{"compound": "cassiterite (SnO2)", "system": "Sc_Sn center, charge 0, spin 1/2, about Cs symmetry, nucleus: Sn with 6 O at 2.04 to 2.07 Å, 4.71 Å from the atom with the most spin", "method": "PBEsol on HSE06 geometries", "remark": "the isotropic part lacks core polarization", "isotropic ¹¹⁹Sn hyperfine coupling a [MHz]": 27.7, "axial ¹¹⁹Sn hyperfine coupling b (A∥ = a + 2b) [MHz]": 0.33}